Mg<sub>2</sub>HfTiN<sub>4</sub> (P2/m) by DFT-r2SCAN (remark: has imaginary modes; without LO-TO splitting) => top optical phonon 711 cm⁻¹